Computed values

MeOH adsorbed on β-Si3N4(0001) with 6.0 OH and 6.0 NH per nm², coverage 0.67 per nm², intact
functional: r2SCAN+rVV10
remark: the surface is metastable, as it has a lower form
shortest hydrogen bond (O-H···O, from the surface's H to the acceptor): 1.72 Å
largest change in O-H bond length on adsorption: 0.018 Å
largest change in C-O bond length on adsorption: 0.015 Å
largest change in C-H bond length on adsorption: -0.004 Å

cubic RuAl [Pm$\bar{3}$m], S$_{i}$ center, P_H$_{2}$S = P_H$_{2}$ = 1 bar, solid solution only, compounds not considered
functional: PBEsol on rescaled r2SCAN geometries
remark: not checked against measurements
log10 of the solubility in S atoms per host atom (100 °C): -40.9
log10 of the solubility in S atoms per host atom (400 °C): -24.0
log10 of the solubility in S atoms per host atom (800 °C): -16.0

anatase (TiO$_{2}$), Al$_{Ti}$ center, charge 0, spin 1/2, about Cs symmetry, nucleus: Ti with 6 O at 1.84 to 2.07 Å, 2.07 Å from the atom with the most spin
functional: HSE06
remark: a lower, rearranged state exists
isotropic ⁴⁷Ti hyperfine coupling a: 3.33 MHz
axial ⁴⁷Ti hyperfine coupling b (A∥ = a + 2b): -0.21 MHz
quadrupole coupling eQVzz/h of ⁴⁷Ti: 18.6 MHz
field-gradient asymmetry η: 0.07
net spin on the atom (in its Voronoi cell): -0.024 electrons
net s spin on the atom (in its PAW sphere): -0.001 electrons

polar orthorhombic Hf$_{0.5}$Zr$_{0.5}$O$_{2}$ with Ce substituting for 6.25% of the cations, (001) layer strained biaxially by 0%, random alloy modelled by a single Hf$_{15}$Zr$_{15}$Ce$_{2}$O$_{64}$ SQS, no domain walls, long axis as 1 and polarization direction as 3, fluorite taken as the nonpolar reference
functional: r2SCAN+rVV10
remark: not checked against measurements
elastic constant C44: 90 GPa
elastic constant C55: 89 GPa
elastic constant C66: 126 GPa